Simulation summary

Ge5 Si1 (space group I-4m2) was studied in DFT (PBE), where its formation energy equals 0.02 eV/atom.

Within HSE06@PBE, the (100) surface of HPbOBr (space group Pnma) (7.3 Å film) is found to have a theoretical band gap of 3.88 eV.

An ultrathin sheet of Mg1 O4 Sn3 (space group Pmm2) (1-layer-thick film) was studied in MACE-MPA-0+D3(BJ) (machine-learned potential), where its cleavage energy equals 0.57 J/m2.

An ultrathin sheet of Se1 Te1 Zr1 (space group P3m1) (3L) was studied in DFT-LDA (remark: doubtful), where its work function equals 5.26 eV.

Within hybrid DFT (HSE06), an ultrathin sheet of Sb2 Sn1 Te4 (space group R-3m) (2L) is found to have an ionization potential of 4.86 eV.

The (110) surface of Cs2 Hg1 O2 (space group I4/mmm) (thickness t = 12.8 Å) was studied in DFT (PBE), where its surface energy equals 0.10 J/m2.

Within DFT (PBEsol), a neutral Zn vacancy defect (Vac_Zn) (site 3 of 4) in ordered Mg0.2Zn0.8O (space group Cm) (supercell size: 30 atoms) is found to have a net spin moment of the cell of 1.903 μB and a largest spin moment on one atom of 0.223 μB.

A neutral Ti vacancy defect (Vac_Ti) in Mn1 Se3 Ti1 (space group P1) (relative to the pure elements, supercell of 30 atoms) was studied in rVV10, where its formation energy equals 2.42 eV.

Within DFT (r2SCAN), chalcopyrite MgGeAs2 is found to have a theoretical band gap of 1.19 eV.

Within DFT (PBE), substitutional Sb on the S site (Sb_S) in a sheet of In1 S1 (25% Sb doping) is found to have a height between the outermost atoms of 5.833 Å, a mean distance from the doped site to its 3 nearest neighbours of 2.938 Å and a change in area per atom of 0.186 %.

Within HSE03, Fe substituting for Ge in Zn2SiGeAs4 (space group I-4) (1 in 4) is found to have a theoretical widest gap near the Fermi level of 0.472 eV, a theoretical gap between filled and empty levels of 0.000 eV, a net spin moment of the cell of 4 μB and a largest spin moment on one atom of 3.539 μB.

Within BLYP+D3, substitutional Ge on the Ga site (Ge_Ga) (site 1 of 2) in Al1 Ga2 In3 N6 (space group Cm) (1 of 6 replaced) (remark: doubtful: it includes the strain energy of another functional's geometry) is found to have a substitution energy of 1.62 eV.

Within DFT (PBE), the (100) surface of Ti1 W4 (space group C2/m) (thickness t = 6.5 Å) is found to have a mean distance to the nearest neighbour of 2.612 Å, a distance between the film's outermost nuclei of 4.842 Å and a shortest distance between two atoms of 2.571 Å.

Within r2SCANh, neutral interstitial Ti (Ti_i) in ordered Zr0.25Ti0.75O2 (space group Pm) (supercell size: 24 atoms) is found to have a theoretical widest gap near the Fermi level of 2.888 eV, a theoretical gap between filled and empty levels of 0.960 eV, a net spin moment of the cell of 2 μB and a largest spin moment on one atom of 0.660 μB.

Ti2GeO6 (space group C2) was studied in DFT (PBEsol) (remark: doubtful: the cell and its end members may not have kept one structure), where its energy of mixing from TiO2 and GeO2 in the P3221 structure equals 1.223 meV/atom.

Within DFT (PBE), SnO2 (space group I4/m) is found to have a formation energy of -1.58 eV/atom. In experiments on SnO2 (cassiterite, P42/mnm), the formation enthalpy is -581 kJ/mol (298 K).

The (100) surface of γ-TiCu (space group P4/nmm) (thickness t = 7.8 Å) was studied in PW91, where its density of states within about 0.2 eV of the Fermi level equals 0.972 states/eV per atom.

Within PBE+D3(BJ), S1 Se2 (space group C2) is found to have a shear modulus (Hill average) of 14.85 GPa, a Young's modulus (Hill average) of 36.48 GPa and a Poisson's ratio (Hill average) of 0.228.

Within DFT (PBEsol), the (10-10) surface of w-BN (space group P6_3mc) (thickness t = 6.6 Å) is found to have an electron affinity of 1.45 eV. In the lab, BN (cubic, F-43m) shows an electron affinity of -0.3 eV.

K2WCl6 (space group Fm-3m) was studied in DFT (PBE), where its volume equals 27.3 Å³/atom.

The (10-10) surface of 3R-CuInO2 (thickness t = 5.7 Å) was studied in PBE+D3, where its surface energy equals 1.53 J/m2.

Within MACE-MPA-0 (machine-learned potential), L12 CuNi3 is found to have a shear modulus (Hill average) of 81.42 GPa, a Young's modulus (Hill average) of 212.4 GPa, an energy of mixing from Cu and Ni in the Fm-3m structure of 43.57 meV/atom, a Poisson's ratio (Hill average) of 0.304, a longitudinal speed of sound in a polycrystal of 5.705 km/s and a transverse speed of sound in a polycrystal of 3.026 km/s.

Within DFT (PBEsol), the (10-10) surface of N1 Zr1 (space group P6_3/mmc) (thickness t = 11.0 Å) is found to have a mean distance to the nearest neighbour of 2.235 Å, a distance between the film's outermost nuclei of 9.615 Å and a shortest distance between two atoms of 2.190 Å.

Ir1 Ru1 (space group C2/m) was studied in MS2 (remark: doubtful: it includes the strain energy of another functional's geometry), where its formation energy equals -0.04 eV/atom.